DFT results

At the LC-ωPBE-D3(BJ)/SMD//B3LYP-D4 level, the aqueous oxidation of the Ge-Ge bond of Ge(OH)2-Ge on an edge of a ten-atom cage cut from germanium and capped with H, as on a (100) face (a cluster model of germanium) by peracetic acid (extra explicit H2O: 3, etchant: 1 mol/L, reaction type: multistep oxidation) (remark: this method missed its lab check) shows a relative Gibbs energy of the post-reaction complex (25 °C, separated reactants as zero) of -360.2 kJ mol⁻¹.
According to ωB97M-V/SMD//B3LYP-D4, the aqueous etch step in which HF breaks the Si-O bond of the Sn-silicate cluster Si(OH)₃-OSn(OH)₃ (3 additional explicit H₂O, etchant at 1 mol L⁻¹, associative reaction path) (remark: this method missed its lab check; includes the metal's uptake of water; the metal may hold too few waters; forms with a further bridge, which can be much lower, were left out) has a relative Gibbs energy of the post-reaction complex (25 °C, separated reactants as zero) of -43.8 kJ mol⁻¹.
At the PBE0-D3(BJ)/SMD//B3LYP-D4 level, Sn-O bond cleavage of the Sn(CH₃)₂(OH)-OSn(OH)₂CH₃ cluster for a tin-oxo resist, by HF₂⁻ anion in aqueous solution (3 additional explicit water molecules, 1 M etchant, pathway in which the metal first binds the incoming group) (remark: this method missed its lab check; includes the metal's uptake of water; the metal may hold too few waters; forms with a further bridge, which can be much lower, were left out) shows a relative Gibbs energy of the post-reaction complex (25 °C, separated reactants as zero) of -20.8 kJ mol⁻¹.
At the ωB97M-V/SMD//B3LYP-D4 level, Si-N bond cleavage in Si(NHSiH₃)(OH)₂-NHSiH₃ (silicon nitride cluster model) by HO₂⁻ in water, O-O bond of HO₂⁻ retained (3 additional explicit H₂O, etchant at 1 mol L⁻¹, associative reaction path) (remark: this method missed its lab check) shows a relative Gibbs energy of the post-reaction complex (25 °C, separated reactants as zero) of -21.9 kJ mol⁻¹.